crystal & symmetry & system & functional & remark & substitution energy [eV] \\
\hline
FeB & Cmcm & Ni substituting for Fe, 1 in 12 & DFT (PBEsol) & - & 0.29 \\
Ru5Si3 & #55 & Co_Ru (next to 7 Ru and 6 Si), 1 in 20 & AM05 & doubtful: it includes the strain energy of another functional's geometry & -0.10 \\
Ca3Pt4Zn7 & #2 & Cd_Zn (next to 3 Pt and 5 Zn), 1 in 14 & HSE06 hybrid DFT & - & 0.28 \\
KTlTe2 & #140 & Pb_Tl, 1 in 8 & DFT (PBEsol) & doubtful: it includes the strain energy of another functional's geometry & -0.13 \\